{"formula": "8-formula-unit cell of brookite TiO2 with 4 Ce substituted for Ti", "case": "single quasirandom supercell with P1 symmetry at zero stress", "xc": "r²SCAN+rVV10", "remark": "not checked against measurements; the brookite cell is partly reconstructed; the brookite cell's phonons weren't tested", "shortest cell length [angstrom]": 5.386, "second-longest lattice constant [angstrom]": 5.653, "max(a, b, c) [angstrom]": 10.275, "formula-unit volume [Å³]": 38.98, "maximum deviation of the atoms from their ideal crystallographic positions [angstrom]": 0.98}
{"formula": "ferroelectric Pca2_1 Hf0.5Zr0.5O2(001) film sandwiched between Mo(110) electrodes under short-circuit conditions", "case": "8 cation planes thick, ordered alloy, bcc Mo strained to fit the film, abrupt single-domain model, polarization counted from cubic fluorite, polarized from bottom to top, with one O vacancy between cation planes 2 and 3 from the bottom, on a site that is threefold in the bulk, one per 79 Å², neutral cell", "xc": "r²SCAN+rVV10", "remark": "not checked against measurements", "distance from the removed atom's site to the nearest zirconium after ionic relaxation [angstrom]": 2.41, "distance from the removed atom's site to the nearest oxygen after ionic relaxation [angstrom]": 1.93, "distance from the removed atom's site to the nearest hafnium after ionic relaxation [angstrom]": 2.24}
{"formula": "amorphous InGaZnO4 (a-InGaZnO4)", "case": "O atom (bonded to 1 Ga and 3 Zn; 2.84 Å from the defect) at interstitial H (charge -1; as H on metal; nearest metals Ga at 1.6 Å, Zn at 1.8 Å, Zn at 2.9 Å, Zn at 3.2 Å and Zn at 3.3 Å)", "xc": "r2SCAN", "remark": "such values missed their lab check; a learned potential made the glass; the structure isn't a minimum in HSE06; usually not the lowest form at this charge", "¹⁷O QCC (C_Q) [MHz]": -3.30, "ηQ": 0.46}
{"formula": "gaseous IrCl2", "case": "name: iridium dichloride", "xc": "PBE0-D3(BJ)//ωB97X-D3(BJ)", "remark": "not checked against measurements", "IE_v [eV]": 9.80, "adiabatic IP [eV]": 9.77, "vertical electron affinity [eV]": 2.83, "adiabatic electron affinity (EA_a) [eV]": 2.94, "vertical detachment energy of the anion [eV]": 3.08}
{"formula": "e + ScI2(OH) → OH + ScI2+ + 2e (dissociative ionization, gas phase)", "xc": "B2GP-PLYP-D3(BJ)//ωB97X-D3(BJ)", "remark": "not checked against measurements", "thermochemical threshold Eth(0 K) [eV]": 12.45}
{"formula": "polar orthorhombic (Pca21) HfO2 with Ce on 6.25% of the cation sites", "case": "(111) film at -3% biaxial strain, one quasi-random Hf30Ce2O64 cell, uniform polarization reversal with oxygen crossing the cation planes, through Pbcm", "xc": "r2SCAN", "remark": "not checked against measurements", "activation barrier for ferroelectric switching [meV per formula unit]": 148.0, "energy difference between the reversed and initial states at fixed dopant positions [meV per formula unit]": 9.3, "switched charge density along c divided by two (Ps) [μC/cm2]": 68.5}
{"formula": "reaction [Sb(HO2)(OH)5]⁻ + H2O2 ⇌ [Sb(HO2)2(OH)4]⁻ + H2O in aqueous solution", "case": "ligand, in any protonation state: peroxide", "xc": "r²SCAN-D4/SMD//B3LYP-D4 with no outer waters", "remark": "not checked against measurements, and ωB97M-V/SMD's mean absolute error on binding constants is 8.1 log units", "log10(Keq) at T = 25 °C": 0.3}
{"formula": "CH2CHCH2 adlayer on the Si-terminated PtSi(011) surface (axes b < a < c)", "case": "slab cell with a surface area of 1.58 nm²", "xc": "rev-vdW-DF2", "surface work function at 3.2 adsorbates/nm² [eV]": 4.02, "q_Bader per adsorbate (average, 3.2 nm⁻²) [e]": -0.99, "surface work function at 3.8 adsorbates/nm² [eV]": 4.15, "q_Bader per adsorbate (average, 3.8 nm⁻²) [e]": -0.83, "surface work function at 5.1 adsorbates/nm² [eV]": 4.33, "q_Bader per adsorbate (average, 5.1 nm⁻²) [e]": -0.62}
{"formula": "Ru", "sg": "P6_3/mmc, No. 194", "case": "free-standing 0.62 nm diameter [2-1-10] nanowire, 6 atoms/cell, 300 K, I ∥ wire axis", "xc": "RPBE on rescaled r²SCAN geometries", "remark": "not checked against measurements; functionals differ widely on its moments", "ballistic-limit conductance (chemical potential shift Δμ = -0.2 eV) [G₀]": 6.34, "ballistic-limit conductance (chemical potential shift Δμ = -0.1 eV) [G₀]": 4.92, "ballistic-limit conductance (chemical potential shift Δμ = +0.1 eV) [G₀]": 4.69, "ballistic-limit conductance (chemical potential shift Δμ = +0.2 eV) [G₀]": 4.72}
{"formula": "isolated neutral Rb–Os atom pair", "case": "CM-frame energies, classical scattering off the repulsive wall of the lowest electronic state found", "xc": "scalar-relativistic LDA", "remark": "not checked against measurements", "σMT(E = 100 eV) [Å²]": 4.92, "σMT(E = 300 eV) [Å²]": 3.23, "σMT(E = 1000 eV) [Å²]": 1.86, "σMT(E = 3000 eV) [Å²]": 1.03}
{"formula": "Mo(CH3)/Mo(321) adsorption system", "xc": "RPBE//rev-vdW-DF2", "remark": "the same calculation in rev-vdW-DF2 missed its lab check; some starts fell apart, so it may be short-lived", "formation energy relative to Mo(s), CH4(g) and H2(g) [eV]": 0.76}
{"formula": "interstitial F in a stack of amorphous SiO2 between Ru(0001) electrodes with 1.1 more O per nm²", "case": "1.7 Å from the electrode's outer plane at interface 1, 10.5×10¹³ per cm²", "xc": "r2SCAN", "remark": "one site in one model; only its sign was checked against measurements", "Δφbn (positive if EWF rises) [eV]": 0.11}